Simulation summary

## ordered CdSe₀.₂S₀.₈ (R3m)
r2SCAN+rVV10 results
DOS effective mass md* of the conduction band: 0.14 m0
300 K effective density of conduction-band states NC: 1.3e+18 per cm³
energy of the next conduction band above the lowest one: 1.06 eV
effective hole mass: 1.1 m0
density of states effective mass of holes: 2.2 m0
effective density of states in the valence band at room temperature: 8e+19 per cm³

## MgIr₄ (I4/m)
r2SCAN results
cell volume per atom: 14.4 Å³/atom

## LuAlO₃ (R3̄c)
HSE06 results
computed E_gap: 6.97 eV

## MgSn₂Te₄ (C2/m)
r2SCAN+rVV10 shifted to the HSE06 gap results
RI (long-wavelength limit): 4.65
high-frequency dielectric constant: 21.6
589 nm refractive index: 3.89
long-wavelength Δn: 2.005
birefringence (λ = 589 nm): 0.084
photon energy at which the direct absorption coefficient reaches 1 μm⁻¹: 0.64 eV